Computed values

fcc Cu bicrystal with an asymmetric 52.2° Σ75 boundary (3 -4 0)∥(2 -11 10) and interstitial O at the boundary, MLIP stability rank 1/96 (rank 1 most stable), solute coverage 1.04 atoms/nm² | DFT (PBEsol) (remark: not checked against measurements; may depend on the cell's size) | segregation energy from its most stable site in bulk Cu (negative if bound) -1.24 eV